## pair of neutral Si and Ge atoms in vacuum, lowest electronic state found, classical scattering by the repulsive part of the potential, Si striking Ge at rest, by laboratory energy
scalar-relativistic r2SCAN results
remark: not checked against measurements
nuclear stopping cross section (at 139 eV): 174 eV Å²
nuclear stopping cross section (at 416 eV): 306 eV Å²
nuclear stopping cross section (at 1387 eV): 524 eV Å²
nuclear stopping cross section (at 4160 eV): 730 eV Å²

## CoSi in P213, (201) surface, outer planes as cut: Co/Co/Co/Si at depths of 0.0/0.4/0.6/0.8 Å
RPBE//rev-vdW-DF2 results
remark: not checked against measurements
work function: 4.2 eV
experimental value: CoSi (P213): work function 4.87 eV (polycrystal)

## gas-phase dissociative ionization e⁻ + Ti(NEtMe)2 → Ti(NEtMe)⁺ (rearranged) + NEtMe + 2 e⁻
r2SCAN-D4//ωB97X-D3(BJ) results
remark: not checked against measurements
thermochemical threshold energy at 0 K: 9.17 eV

## M-phase (P21/c) Hf0.5Zr0.5O2 (110) film with 8 layers of metal ions and vacuum on both sides, Hf and Zr in alternate planes, at +3% biaxial strain, bare
HSE06 on r2SCAN+rVV10 geometries results
remark: not checked against measurements
surface energy (mean of both faces, relative to the equally strained crystal): 1.4 J/m²
energy relative to the bulk monoclinic (P21/c) phase without strain: 488.1 meV per cation
energy of the equally strained crystal that it was cut from relative to the bulk monoclinic (P21/c) phase without strain: 59.4 meV per cation
magnitude of the difference between its faces' vacuum levels: 0.00 eV